fcc copper, vacancy-assisted diffusion of substitutional Nb on Cu sites, path: the lowest for long-range travel
functional: GGA-PBEsol
remark: a rival form or path lies close; this method missed its lab check
lowest principal value of the migration dipole tensor, P_saddle − ⟨P_ground⟩ with the ground state averaged over its orientations (positive when it dilates the lattice): -1.6 eV
middle eigenvalue of ΔP = P_saddle − ⟨P_ground state⟩, with ⟨ ⟩ the average over orientations (positive for lattice expansion): 1.4 eV
highest principal value of the activation elastic dipole tensor (saddle point minus orientation-averaged ground state, positive for expansion): 6.8 eV

a-In–Ga–Zn–O with cation ratio In:Ga:Zn = 2:1:1, O atom (bonded to 2 In, 1 Ga and 1 Zn; 3.67 Å from the defect) at interstitial H (charge +1; as a hydroxyl; nearest metals In at 2.4 Å, In at 2.5 Å, Ga at 2.6 Å, In at 2.8 Å and In at 3.0 Å)
functional: r²SCAN
remark: not checked against measurements; a learned potential made the glass; without the cell's charged background, about 0.2 eV higher per unit of positive charge; with the core hole its sign may differ
initial-state oxygen 1s core-electron binding energy minus its mean value in the film without defects: 0.48 eV
initial-state ΔBE(O 1s) vs. the same atom without the defect: 0.07 eV

baddeleyite-type hafnium oxide, H interstitial (H_i), charge 0, spin 1/2, about C1 symmetry, nucleus: O with 4 Hf at 2.14 to 2.26 Å, 2.47 Å from the atom with the most spin
functional: DD-PBE0 on HSE06 geometries
remark: this charge is never the stable one
isotropic part of the ¹⁷O hyperfine tensor: -8.07 MHz
¹⁷O dipolar hyperfine coupling T (A∥ = a_iso + 2T): -4.43 MHz
Voronoi atomic spin population ρ: 0.024 electrons

amorphous In-Ga oxide (In:Ga = 1:1), Ga atom (neighbours O at 1.83, 1.87, 1.88, 1.98 and 2.22 Å; nearest metal Ga at 3.09 Å), defect-free, quenched sample 2
functional: r²SCAN ΔSCF
remark: not checked against measurements; a learned potential made the glass
XPS chemical shift ΔEb of the Ga 2p level relative to its mean in the defect-free film: -0.14 eV

otherwise adsorbate-free Si(001)-(2×1) capped by one monolayer of Ge, reaction AsHC(CH3)3* → AsH* + H* + CH2C(CH3)2(g) (β-hydride elimination; the group's β H atom goes to a surface Ge atom that is three or more bonds from its site) at the two atoms of one dimer (Ge-AsHC(CH3)3 and Ge-H), cell cross-section 2.36 nm² parallel to the surface
functional: r²SCAN+rVV10
interatomic distance of the newly created H-Ge bond in the reaction product: 1.54 angstrom

a shorted capacitor of tetragonal (P4mm) PbTiO3 (001) between RuO2-ended SrRuO3(001) electrodes, 17 cation planes thick, ending in PbO, cubic perovskite SrRuO3 strained to fit the film, abrupt single-domain model, at the interface that the polarization points away from
functional: r²SCAN+rVV10
remark: not checked against measurements
distance along the interface normal from the film's last cations to the 1st electrode layer: 2.33 angstrom
Δz_buckling (first electrode layer): 0.12 angstrom
electrode Bader charge (half nearest the interface): 0.15 e/nm²
⟨q_Bader⟩ of the film's outermost O atoms: -1.09 e
maximum protrusion of film oxygen beyond the film's outermost cations: 0.31 angstrom

aqueous-phase scission of the germanium–silicon bond in Ge(SiH3)(OH)2-SiH3 (a molecular model for SiGe) by H3PO4, adduct-free direct pathway, 1 M etchant, 3 added explicit waters
functional: ωB97M-V/SMD//B3LYP-D4
remark: this method missed its lab check
E_elec(RC) rel. to isolated reactants: -56.3 kJ mol⁻¹
electronic energy of the post-cleavage intermediate (new group on the central atom) minus the sum of the electronic energies of the isolated reactants: 84.9 kJ mol⁻¹
electronic energy ΔE of the second TS (transfer of 2 H) measured from the separated reactants: 105.0 kJ mol⁻¹
relative electronic energy of the product complex (separated reactants set to zero): -77.4 kJ mol⁻¹

lanthanum-doped wurtzite AlN (8.33% of cation sites) with dopants filling consecutive basal planes in turn, stress: 0, cell: Al44La4N48, polarization switching: homogeneous, path: via layered hexagonal
functional: r²SCAN
remark: not checked against measurements
ΔEsw (switching barrier): 315.1 meV per formula unit
relative energy of the reversed state (initial state = 0, dopants not redistributed): 0.0 meV per formula unit
spontaneous polarization Ps (half the switched charge along c): 127.2 μC cm⁻²

H2O on an otherwise clean Pd(111) surface, adsorbed without dissociation, 0.95/nm²
functional: r²SCAN+rVV10
net Bader charge of the adsorbate: 0.06 e
Δφ upon adsorption: -0.42 eV

aqueous [Cd(C2H4NO2)(H2O)4]⁺, octahedral, singlet, ligand bound by 1 amine N and 1 carboxyl O; ligand, in any protonation state: glycinate
functional: ωB97M-V/SMD//B3LYP-D4 with no outer waters
highest occupied orbital eigenvalue εH: -9.904 eV
E_LUMO (possibly a diffuse state): 0.386 eV
gas-to-solution transfer energy (continuum solvent model): -450.5 kJ mol⁻¹
electric dipole moment with respect to the center of mass: 20.94 D

decomposition of chemisorbed or physisorbed CH3N to surface-bound CH3 and N on Co/Si-terminated CoSi2(110)
functional: harmonic transition-state theory on RPBE//rev-vdW-DF2
log10 of the forward rate constant in s⁻¹ at 200 °C: -12.9
log10 of the forward rate constant in s⁻¹ at 300 °C: -8.4
log10 of the forward rate constant in s⁻¹ at 400 °C: -5.2
log10(k_rev/s⁻¹) at 300 °C, per site at unit coverages: -2.4

Mg_Ga–Hf_Ga complex at a (10-10)-oriented 180° domain wall in wurtzite-phase GaN, IDB*-type inversion domain wall (zigzag), defect in the 0 charge state at (0.333, 0.667, 0) and (-0.667, -0.333, 0) of the non-polar reference cell, areal defect density 1/99 Å⁻², flat-wall migration
functional: r²SCAN+rVV10
remark: not checked against measurements
overall migration barrier of the domain wall past the defect in the easier direction: 3.599 eV
overall energy barrier for the domain wall to pass the defect, harder direction: 3.684 eV
DW migration barrier, defect-free, same wall area: 3.439 eV

alpha-gallium nitride, Ag-on-Ga substitution (Ag_Ga), net magnetization 1 μB (q = -1), 0 μB (q = -2), metastable geometry for q = -1
functional: HISS
remark: such barriers missed their lab check, and real ones can be far lower
classical activation energy for electron capture at charge -1, from the CC diagram: 0.91 eV
Marcus barrier for electron capture in charge state -1: 1.00 eV
non-radiative hole-capture barrier by Marcus theory, starting from charge state -2: 1.29 eV

2H-tungsten disulfide, Sn-on-W substitution (Sn_W), dopant-favourable growth limit, (Δμ_Sn, Δμ_W) = (-0.52, -1.7) eV with respect to the elements
functional: r²SCAN+rVV10 with HSE06 band edges
remark: the defect may not keep this charge in a larger cell; not checked against measurements
E_f(q = +2, EF = E_VBM): 4.89 eV

bare Pt(111) surface, reaction MoCl5 → MoCl4* + Cl* at a full inhibitor layer of (dimethylamino)trimethylsilane (bound by SiMe3(NMe2) → SiC5H14N* + ½ H2; 1.8 per nm²), less one molecule per cell,, cell footprint 1.67 nm²
functional: rev-vdW-DF2//r²SCAN+rVV10
remark: not checked against measurements; an unconfirmed saddle
energy of the transition state with respect to the separated reactants: -2.82 eV
ΔETS, inhibited minus uninhibited surface, each at its best site: -0.46 eV

ZrO2:(Gd,Ta) in the polar Pca2₁ phase, on 12.5% and 12.5% of cation sites respectively, mechanically free, single SQS configuration Zr24Gd4Ta4O64, uniform polarization flip, spacer layers turn polar and polar layers turn into spacers
functional: GGA-PBEsol
remark: the same calculation in r2SCAN+rVV10 missed its lab check; real films switch at far lower fields
intrinsic Ec from the steepest slope of the path (forward): 7.1 MV/cm
ideal coercive field from the steepest point of the switching energy profile, backward: 10.1 MV/cm

fcc-Rh(111)/melt-quenched-TaN/fcc-Rh(111) stack with a barrier of about 20 Å, minimum-energy sample among 3 small ones, layers listed bottom up, close-packed directions aligned, leads in twin orientation
functional: r²SCAN
remark: this method missed its lab check; a learned potential made the glass; it has moments that may be an artifact
rigid work of separation at the weakest rigid cut: 3.61 J/m²
relaxed work of separation at the weakest unrelaxed cut: 3.41 J/m²
rigid W_sep at the lower Rh/TaN interface: 5.78 J/m²
rigid work of adhesion of the TaN/top Rh interface: 5.80 J/m²

unimolecular decomposition of gaseous In(OH)⁻ to OH and the atomic anion In⁻
functional: ωB97M-V//ωB97X-D3(BJ)
remark: not checked against measurements; an atom's spin-orbit lowering may be too small; more diffuse functions might bind the anion more
D(0 K): 3.79 eV

stack of 5 MoSe2 monolayers arranged AbA, BcB, CaC, AbA, BcB from bottom to top, stacking written from the bottom layer up, anion sites capitalized
functional: r²SCAN+rVV10
remark: not checked against measurements
VBM at Γ relative to the vacuum level above: -5.304 eV
layer-projected weight of the valence band maximum (VBM) on layer 1 from the bottom: 1 %
layer-projected weight of the valence band maximum (VBM) on layer 2 from the bottom: 7 %
layer-projected weight of the valence band maximum (VBM) on layer 3 from the bottom: 28 %
layer-projected weight of the valence band maximum (VBM) on layer 4 from the bottom: 47 %
layer-projected weight of the valence band maximum (VBM) on layer 5 from the bottom: 17 %

α-cristobalite SiO2(101) with 4.9 single silanols per nm², reaction O-Sn(NMe2)3* → O-Sn(NMe2)(NMeCH2)* + HNMe2 (hydrogen transfer between ligands; following O-H* + Sn(NMe2)4 → O-Sn(NMe2)3* + HNMe2; the grafted Sn is bonded to one O of the surface), 1.63 nm² cell
functional: ωB97M-V//r²SCAN+rVV10
remark: not checked against measurements; a lower path may exist
reaction barrier: 2.10 eV

N diffusion in the Rh bulk
functional: GGA-PBEsol
remark: the same calculation in r2SCAN missed its lab check
relative stability of substitutional N (energy above the lowest-energy N state there): 1.64 eV
interstitial N energy relative to the most stable N site there: 0.00 eV

solid W(C4H6)(CO)4 (C4H6 has SMILES C=CC=C), P-1 molecular solid, 2 f.u. in each primitive cell, hypothetical packing borrowed from the analogous chromium compound
functional: rev-vdW-DF2
remark: this method missed its lab check on differences between like compounds
Δ_subE_ZPE: -3.5 kJ mol⁻¹

monoclinic (P21/c) HfO2 with Ca on 3.12% of the cation sites and compensating vacancies on 1.56% of the O sites, stress-free, one quasi-random Hf31CaO63 cell
functional: HSE
average low-frequency dielectric constant at constant strain: 16.8
lowest eigenvalue of the clamped static dielectric tensor: 14.4
middle eigenvalue of the static dielectric tensor at fixed strain: 17.5
ε_max^S (static, largest principal value): 18.7

C2H6 on AlN(0001) where each top Al atom carries either NH2 (three in four) or NH3 (one in four), adsorbed without dissociation, 1.00/nm²
functional: r²SCAN+rVV10
remark: the slab has an unscreened polarization field
d_min(H_ads···H_surf), nonbonded: 2.31 angstrom
maximum adsorption-induced C–H bond length change: 0.001 angstrom
largest change in C-C bond length on adsorption: 0.000 angstrom

reaction of [Zr(OH)2(H2O)6]²⁺ with H4SiO4 in water to give [Zr(H3SiO4)(OH)(H2O)6]²⁺ and H2O, ligand, in any protonation state: silicate
functional: r²SCAN-D4/SMD//B3LYP-D4 with 12 explicit outer waters
remark: not checked against measurements, and ωB97M-V/SMD's mean absolute error on binding constants is 1.8 log units
log10(Keq) at T = 25 °C: 2.3

monoclinic P21/c Hf0.5Zr0.5O2 with 6.25% cation-site Sm doping and 1.56% of O sites vacant for charge compensation, fully relaxed Hf15Zr15Sm2O63 supercell, one special quasi-random structure
functional: r²SCAN
remark: not checked against measurements; 4f levels left out
calculated energy band gap (counting any defect levels): 4.28 eV

a-In–Ga–Zn–O with cation ratio In:Ga:Zn = 4:2:3, H atom (neighbours In at 1.83 Å (which has 3 O), In at 2.02 Å (5 O); nearest O at 2.70 and 2.71 Å) at an O vacancy holding one H (charge -1; as H on metal; the missing O was bonded to 2 In and 2 Zn; nearest metals In at 2.1 Å, Zn at 2.2 Å, Zn at 2.3 Å, In at 2.4 Å and In at 2.8 Å)
functional: HSE06 on r²SCAN geometries
remark: such values missed their lab check, which had only other elements; a learned potential made the glass; it may ionize in a larger cell; metals trap two of the electrons, and in HSE06 such forms are almost never as stable as charge +1
²H QCC (C_Q): 0.050 MHz
ηQ: 0.56

TiO2(110) (rutile, initially clean) + 0.9 HCl(ads) per nm², simulation cell with a 1.15 nm² cross-section parallel to the surface
functional: r²SCAN+rVV10
remark: sensitive to the slab's thickness
mean net atomic charge (Bader) of added Cl with 1 Ti neighbours: -0.57 e
average Cl-Ti distance for added Cl with 1 bonded Ti neighbors: 2.271 angstrom

pristine Mo(110), C atom (bonded to H, 2 C and Ru, and to Mo of the surface; one of 2 alike) of intact adsorbed RuCp2, at a coverage of 0.89/nm²
functional: RPBE ΔSCF on r²SCAN+rVV10 geometries
remark: its lab check passed, but had no case like this; partly dissociated, with a bond stretched by over 18%
binding energy of the C 1s photoemission line (zero at the Fermi level, calibrated using one measured line): 284.34 eV

step in which adsorbed CHNC(CH3)NC and adsorbed O react to give adsorbed CNC(CH3)NC and adsorbed OH on Ru(10-15)
functional: r²SCAN+rVV10//rev-vdW-DF2
remark: the same calculation in rev-vdW-DF2 missed its lab check
ΔE‡ from the separately adsorbed reactants: 1.70 eV

o-ZrO2 (Pca2₁, polar), (111) thin film under +3% epitaxial strain, equal biaxial, single-domain, Cartesian 1 along the longest lattice vector, 3 along +P with fluorite as the zero of polarization
functional: r²SCAN+rVV10
remark: not checked against measurements
C44: 74 GPa
C55: 44 GPa
C66: 88 GPa

gaseous SiCpH, name: (cyclopentadienyl)hydridosilicon
functional: ωB97M-V//ωB97X-D3(BJ)
ground state multiplicity M: 1